{"formula": "Ir4Pt5", "sg": "I4/mmm", "case": "neutral Pt vacancy (next to 4 Ir and 8 Pt), 27-atom cell", "xc": "r2SCAN", "avg. 1NN radial relaxation around the defect (+ outward, − inward) [Å]": -0.057, "displacement d_max of the most displaced host atom [Å]": 0.089}
{"formula": "In2Ga2N3As", "sg": "Cm", "case": "neutral In vacancy (next to 2 N), 32-atom cell", "xc": "HSE06", "density of states within about 0.4 eV of the Fermi energy [states/eV per atom]": 0.031}
{"formula": "triclinic FeZnPO5", "sg": "P-1", "case": "neutral O vacancy (site 4 of 5), 32-atom supercell", "xc": "PBEsol", "remark": "doubtful: the moment doesn't fit the electron count, so bands are partly filled on this k-mesh", "net spin magnetic moment per cell [μ_B]": 1.089, "largest on-site spin moment [μ_B]": 3.499}
{"formula": "orthorhombic GaInSrO4", "sg": "Imma", "xc": "PBEsol", "static dielectric constant ε_0": 11.8}